Calculated properties

According to DFT (r2SCAN), the 119Sn Mössbauer spectrum of HgSnGeO5 [C2/c] has a Sn Mössbauer isomer shift with respect to CaSnO₃ or SnO₂ of -0.01 mm/s, a Sn quadrupole splitting of 0.53 mm/s, a principal component of the electric field gradient at the tin site of -6.17 ×10²¹ V/m² and an electric field gradient asymmetry η at the tin nucleus of 0.46.
According to DFT (r2SCAN), Zr3CSe3 [P21/m] has a mean Bader basin volume V_Bader of Zr of 13.3 Å^3, a mean Bader basin volume V_Bader of C of 16.2 Å^3 and a mean Bader basin volume V_Bader of Se of 28.0 Å^3.
According to DFT (r2SCAN), MoSb2O6 [P-1] has a modulus of elasticity in shear of 33.1 GPa, an E of 80.6 GPa, a ν of 0.22, a theoretical density of 5.60 g/cm^3, an incompressibility K of 46.9 GPa and a universal anisotropy index A^U of 0.45.
At the r²SCAN+rVV10 shifted to the HSE06 gap level, Mn₃PS₈ [R3̄m] shows a theoretical optical absorption onset relative to Eg of 0.11 eV, an E_onset (direct absorption, α = 10/μm) of 0.72 eV, an optical absorption coefficient for vertical transitions at a wavelength of 589 nm of 31 per μm and a theoretical maximum power conversion efficiency of a 0.5 μm thick solar cell from direct absorption of 5.1 %.
According to hybrid DFT (HSE06), Br₅Cs₂INb [I4mm] has a theoretical energy gap of 1.20 eV.
According to DFT (r2SCAN), In₃La₂Mg₂ [Cmcm] has a ⟨q_Bader⟩(La) of 1.36 e, a ⟨q_Bader⟩(Mg) of 1.35 e and a ⟨q_Bader⟩(In) of -1.81 e.
At the r²SCAN shifted to the HSE06 gap level, KNa2O(OH) [I4mm] shows an ordinary refractive index at 589 nm of 1.62 and a refractive index along the c axis at 589 nm of 1.67.
According to DFT (r2SCAN), InMn₂Ti₃ [P4/mmm] has a real part of the dielectric function at 633 nm of 20 and an ε2 at 633 nm of 33.
At the DFT (r2SCAN) level, AgGa₅Y [P4/mmm] shows a plasma energy of 6.35 eV, a Fermi-surface rms average of vF of 9.17 ×10⁵ m/s, a ρ·λ of 12.0 ×10⁻¹⁶ Ω m², a minimum plasma frequency of 5.16 eV, a largest principal value of ωp of 6.87 eV and a resistivity–mean free path product along the best axis of 10.5 ×10⁻¹⁶ Ω m².
According to r²SCAN+rVV10, La5PtSe4 [I4/mmm] has a L* value of 51, a CIELAB a* (+ red, − green) of 7, a CIELAB b* (+ yellow, − blue) of 1 and a chroma (C*ab) of 7.
At the DFT (r2SCAN) level, the 121Sb Mössbauer spectrum of LaNiSb [I41md] shows a Sb Mössbauer shift δ (w.r.t. InSb) of 2.17 mm/s, an eQV_zz(Sb) of 0.90 mm/s, a principal component of the electric field gradient at the antimony site of -2.04 ×10²¹ V/m² and an electric field gradient asymmetry η at the antimony nucleus of 0.47.
At the DFT (r2SCAN) level, Al₈GaRh₂ [C2/m] shows a reflectivity (450 nm) of 62 %, a reflectivity (550 nm) of 59 %, a reflectivity (633 nm) of 60 % and a reflectivity (650 nm) of 60 %.
According to DFT (r2SCAN), La2PtAu [Amm2] has a 400–700 nm absorption cross section per volume of a sphere in water in the small-particle limit of 22 μm²/μm³ and a 700–1350 nm absorption cross section per volume of a sphere in water in the small-particle limit of 7.5 μm²/μm³.
At the r²SCAN+rVV10 level, Ce₃Na₃S₈Th [R3̄m] shows a Ce-site μ_spin magnitude (incl. SOC) of 0.98 μ_B and a total spin moment M_spin with spin–orbit coupling (SOC) of 0.99 μB per formula unit.
At the DFT (r2SCAN) level, the 99Ru Mössbauer effect in NiO₆RhRu [P3̄1c] shows a ruthenium isomer shift referenced to metallic ruthenium of 0.00 mm/s, an eQV_zz(Ru) of 0.14 mm/s, a principal component of the electric field gradient at the ruthenium site of 1.83 ×10²¹ V/m² and an electric field gradient asymmetry η at the ruthenium nucleus of 0.00.
At the DFT (r2SCAN) level, CrB-type GeSr shows a ⟨q_Bader⟩(Sr) of 1.31 e and a ⟨q_Bader⟩(Ge) of -1.31 e.
According to DFT (r2SCAN), AlCs₂Li₃O₄ [Ibam] has a formation energy from the elements of -2.19 eV per atom.
At the DFT (r2SCAN) level, HfTi3As2P2 [P3m1] (remark: metallic, and in good metals electrons carry most of the heat) shows a ratio of bulk modulus to shear modulus of 1.53, a longitudinal wave velocity of 6.26 km s⁻¹, a shear wave velocity of 3.70 km s⁻¹, an average acoustic velocity of 4.10 km s⁻¹, a Debye temperature of 476 K and a minimum lattice thermal conductivity of 1.2 W m⁻¹ K⁻¹.
At the r²SCAN+rVV10 level, C₃H₆KO₇P [P2₁2₁2₁] shows a shortest H–O bond length of 0.99 angstrom, a shortest H–C bond length of 1.09 angstrom, a shortest C–O bond length of 1.22 angstrom, a shortest P–O bond length of 1.49 angstrom and a shortest K–O bond length of 2.66 angstrom.
At the DFT (r2SCAN) level, Mg₃YZn₈ [R3m] shows a mean Bader basin volume V_Bader of Y of 16.4 Å^3, a mean Bader basin volume V_Bader of Mg of 6.9 Å^3 and a mean Bader basin volume V_Bader of Zn of 20.6 Å^3.
At the r²SCAN + SOC level, CdO₂Rb₂ [Pbcn] shows an electronic band gap at the r2SCAN+SOC level of 1.82 eV.
According to r²SCAN+rVV10, C₁₀H₁₈O₂ [C2] has a ΔE_hull of 111 meV per atom, a crystal binding energy relative to isolated atoms of 4.41 eV per atom and a theoretical density of 1.21 g/cm^3.
According to DFT (r2SCAN), F₃InNa [C2/m] has a theoretical min. direct gap of 3.79 eV.
According to r²SCAN+rVV10, CoCs₂Pt₂Se₄ [Fmmm] has an effective electron mass in the c direction of 1.8 m_e, an electron effective mass along the b axis of 2.8 m_e and a me* along a of 4.2 m_e.
According to r²SCAN+rVV10, La3Pd3Bi4 [I-43d] has an unscreened plasma energy of the conduction electrons of 1.63 eV, a lowest-energy plasmon of 12.30 eV, a solar absorptivity of the opaque material of 52 %, a daylight transmission at 10 nm thickness of 29 % and a mean ε2 over 800–2500 nm (interband only, no Drude term) of 25.
At the DFT (r2SCAN) level, Si₂TaZr₃ [Fmm2] shows an imaginary part of the interband dielectric function at 3 eV of 17 and an imaginary part of the interband dielectric function at 5 eV of 8.7.
According to r²SCAN+rVV10 shifted to the HSE06 gap, K4PoSe [P4/mmm] has a long-wavelength refractive index of 1.91, an electronic contribution to the dielectric constant of 3.64, an optical constant n at 589 nm of 2.05, a long-wavelength refractive-index anisotropy of 0.011, a Δn(589 nm) of 0.014 and an E_onset (direct absorption, α = 1/μm) of 2.55 eV.
According to DFT (r2SCAN), Au₃Ca₂Y₂ [R3̄m] has a 400–700 nm absorption cross section per volume of a sphere in water in the small-particle limit of 44 μm²/μm³ and a 700–1350 nm absorption cross section per volume of a sphere in water in the small-particle limit of 4.9 μm²/μm³.
At the DFT (r2SCAN) level, Sc6AuAs2Se3 [C2/m] shows a reflectivity (450 nm) of 31 %, a reflectivity (550 nm) of 29 %, a reflectivity (633 nm) of 31 % and a reflectivity (650 nm) of 33 %.
At the DFT (r2SCAN) level, Ca2MgPt3 [R-3m] shows a reflectivity (450 nm) of 45 %, a reflectivity (550 nm) of 48 %, a reflectivity (633 nm) of 57 % and a reflectivity (650 nm) of 58 %.
According to DFT (r2SCAN), Ga₃PtSr₂Zn₄ [P4̄m2] has an atomic volume of 20.0 A^3/atom.
At the DFT (r2SCAN) level, Co₂GaZn [P4/mmm] shows a mean Bader basin volume V_Bader of Co of 12.0 Å^3, a mean Bader basin volume V_Bader of Zn of 11.1 Å^3 and a mean Bader basin volume V_Bader of Ga of 12.0 Å^3.